DFT (PBEsol) gives the band of the antisymmetric C-H stretch of CH3 bonded to Si (6 modes per cell) at the reacting site before the step O-SiMe3* + WF6 → O-WF5* + SiMe3F (earlier: SiMe3(NMe2) binds at O-H and loses NMe2 as HNMe2) on α-cristobalite SiO2(101) with 4.9 single silanols per nm² (1.6 nm² cell) (remark: such values missed their lab check in r2SCAN+rVV10) a harmonic vibrational frequency (intensity-weighted average) of 3036 cm⁻¹.